{"formula": "Pd-In compound Pd4In3", "sg": "R-3", "case": "Zn dopant on an In site, site fraction 1/12", "xc": "BEEF-vdW", "remark": "doubtful: it includes the strain energy of another functional's geometry", "substitutional energy [eV]": 0.08}
{"formula": "Sr-Ca-Au compound SrCa3Au4", "sg": "P4/mmm", "case": "neutral Ca-on-Au antisite defect, 32-atom cell, μi = μi(pure element)", "xc": "r2SCAN meta-GGA", "defect formation energy [eV]": 2.10}
{"formula": "zirconium molybdenum vanadium sulfide ZrMo2VS8", "sg": "Imm2", "case": "Sc dopant on a Mo site, site fraction 1/4", "xc": "HSE06+D3(BJ)", "net spin magnetic moment per cell [μ_B]": 4.952, "maximum atom-resolved spin moment [μ_B]": 1.103}
{"formula": "cubic CaF2", "case": "Zn dopant on a Ca site, site fraction 1/8", "xc": "mBEEF", "remark": "doubtful: it includes the strain energy of another functional's geometry", "substitutional energy [eV]": 5.87}
{"formula": "TiFeP", "sg": "P-62m", "xc": "PET-OMat-S (machine-learned potential)", "E_form [eV/atom]": -1.03}
{"formula": "barium ruthenium oxide BaRuO3", "sg": "P63mc", "xc": "r2SCAN meta-GGA", "remark": "doubtful: the cell's symmetry or starting geometry may have kept it from a lower structure", "N(E) within ~0.4 eV of EF [states/eV per atom]": 0.584}
{"formula": "LaFe3Ge2", "sg": "P63/mmc", "case": "neutral O interstitial, 36-atom cell", "xc": "r2SCAN meta-GGA", "remark": "doubtful", "net spin magnetic moment per cell [μ_B]": 42.86}
{"formula": "Sr-Ca-Ag compound Sr2CaAg2", "sg": "P4/mbm", "case": "La dopant on a Sr site, site fraction 1/12", "xc": "vdW-DF-cx", "N(E) within ~0.4 eV of EF [states/eV per atom]": 0.683}
{"formula": "Mn2FeNi", "sg": "I-4m2", "xc": "HSE06 hybrid DFT", "theoretical E_gap [eV]": 0.00}
{"formula": "Ta-Fe-Pt compound TaFePt2", "sg": "I4/mmm", "xc": "HSE06 hybrid DFT", "remark": "doubtful: it includes the strain energy of another functional's geometry", "E_form [eV/atom]": -0.73}
{"formula": "HfSi2", "case": "(0001) film, about 11 Å thick, with Zr for the outermost Hf", "xc": "HSE06 hybrid DFT", "theoretical E_gap [eV]": 0.00}
{"formula": "Ir", "sg": "I4/mmm", "xc": "rev-vdW-DF2", "N(E) within ~0.4 eV of EF [states/eV per atom]": 0.954}
{"formula": "L21 AlFe2Mn", "case": "Co dopant on a Mn site, site fraction 1/8", "xc": "DFT (PBEsol)", "remark": "not the ground state", "N(E) within ~0.4 eV of EF [states/eV per atom]": 1.004, "spin polarization near the Fermi level [%]": 58.90, "net spin magnetic moment per cell [μ_B]": 14.04, "maximum atom-resolved spin moment [μ_B]": 2.181}
{"formula": "Al2BAs3", "sg": "I-4m2", "case": "(100) surface, 3.8 Å film", "xc": "SCAN+rVV10", "remark": "doubtful: it includes the strain energy of another functional's geometry", "surface energy [J m-2]": 0.76}
{"formula": "Ga2Al3P5", "sg": "R3m", "case": "(11-20) surface, 7.7 Å film", "xc": "PET-OMAD-S (machine-learned potential)", "surface energy [J m-2]": 0.96}
{"formula": "Nb2TaKRb2O9", "sg": "P3m1", "xc": "HSE06 hybrid DFT", "theoretical E_gap [eV]": 4.02}